Calculated properties

NbRu2Zn (No. 225) | vdW-DF-cx | mean atomic volume 14.4 Å^3/atom